Simulation summary

Q: What does ωB97X-D3(BJ) give for gaseous BFCl2⁺ (doublet, cation of: dichlorofluoroborane)?
A: The B-F distance is 1.270 Å, the B-Cl distance (center to ligand) is 1.758 Å, the Cl-B-Cl angle is 97 degrees and the Cl-B-F angle is 131 degrees.

Q: What does B3LYP-D4/C-PCM give for the second transition state in the aqueous cleavage of the B-F bond of [B(OH)3-F]⁻ by acid hydrolysis with H3O⁺ (3 further explicit waters, etchant at 1 mol/L, dissociative path; at this point: B-O forms and H transfer)?
A: The B-F distance (bond to the leaving group) is 3.919 Å, the magnitude of the imaginary frequency is 219 cm-1, the B-O distance (forming bond) is 1.940 Å and the angle between the forming bond and the bond to the leaving group is 37 degrees.

Task: estimate the ωB97X-D3(BJ) result for the TS for the homogeneous vapor-phase exchange of ligands that converts TiF4 and BCl3 into TiClF3 and BCl2F (S = 0 pathway).
Answer: B-F distance (forming bond) 1.91 Å and B-F Mayer bond order (forming bond) 0.32

Q: What does ωB97X-D3(BJ) give for gaseous BFI2 (name: fluorodiiodoborane)?
A: The B-F distance is 1.313 Å, the B-I distance (center to ligand) is 2.111 Å, the F-B-I angle is 119 degrees and the I-B-I angle is 122 degrees.